r2SCAN gives anatase hafnia (at 9 GPa) a mean electron mass of 0.57 electron masses. PBE predicts that AlIn5P6 (P-4m2) (uniaxial [001] strain of -2.4%) has a mean electron mass of 0.07 electron masses.